Simulation summary

* IrBiSr2O6 (R-3): r2SCAN magnetization M 0.0 Bohr magnetons per atom
* BaNaI3 (P21/c): r2SCAN+rVV10 magnetization M 0.0 Bohr magnetons per atom
* α-BaZrP2O8: r2SCAN+rVV10 magnetization M 0.0 Bohr magnetons per atom
* Pd3Mn2 (Cmcm): r2SCAN magnetization M 0.0 Bohr magnetons per atom
* cubic K2TeBr6: r2SCAN+rVV10 magnetization M 0.0 Bohr magnetons per atom
* Th2NiC (Cmcm): r2SCAN magnetization M 0.0 Bohr magnetons per atom
* AlTh2C2 (I4/mmm): r2SCAN magnetization M 0.0 Bohr magnetons per atom
* TlMgSm (P-62m): r2SCAN+rVV10 (remark: 4f moments left out) magnetization M 0.0 Bohr magnetons per atom
* OsAsP (P2/m): r2SCAN magnetization M 0.0 Bohr magnetons per atom
* D022 Al3V: r2SCAN magnetization M 0.0 Bohr magnetons per atom
* brunogeierite (Fe2GeO4): r2SCAN+U magnetization M 0.0 Bohr magnetons per atom
* Fe3Co4Ge (P4/mmm): r2SCAN magnetization M 2.0 Bohr magnetons per atom
* GaInO3 II: r2SCAN magnetization M 0.0 Bohr magnetons per atom
* NaCl-type CeN: LDA magnetization M 0.0 Bohr magnetons per atom
* CdF2 (P42/mnm): r2SCAN magnetization M 0.0 Bohr magnetons per atom
* TlTi6Sb (Amm2): r2SCAN magnetization M 0.0 Bohr magnetons per atom